KRhF6 (R-3); r2SCAN; energy required to liberate one F2 molecule 2.46 eV per molecule; first-stage gravimetric F2 release capacity 11.1 %
Er3LaCO4 (Cmc21, #36); PBE (remark: 4f moments left out); total magnetic moment per atom 0.00 Bohr magnetons per atom
PrCoAl4 (Pmma); PBE; mean atomic volume 18.0 Å^3/atom
FeK2IO6 (P-31c, #163); r2SCAN+U; total magnetic moment per atom 0.00 Bohr magnetons per atom
Cs2KMnF6 (I4/mmm); PBE; density ρ 4.03 g/cm3; formation energy ΔEcp relative to the most competing phases -8 meV/atom; cohesive energy Ec 4.04 eV per atom; vs measured: density 4.25 g/cm³ (powder, X-ray diffraction)
Ni2LaSbO6 (C2/m, #12); r2SCAN+rVV10; calculated direct gap Eg^dir 2.83 eV
Cu2PrBa2TlO7 (P4/mmm, #123); r2SCAN; mean atomic volume 14.8 Å^3/atom
PtIr3Gd2Si4 (P-4m2, #115); r2SCAN; E_f -1.12 eV per atom
Na3CO3F (I212121, #24); r2SCAN; E_f -2.10 eV per atom
Na3Fe2N4 (P-1); r2SCAN; total magnetic moment per atom 0.00 Bohr magnetons per atom
Rh3ScB (P63/mmc, #194), spin-unpolarized; r2SCAN; E_f -0.64 eV per atom
ErNaO2 (R-3m, #166); HSE06 (remark: 4f levels left out); calculated band gap 6.05 eV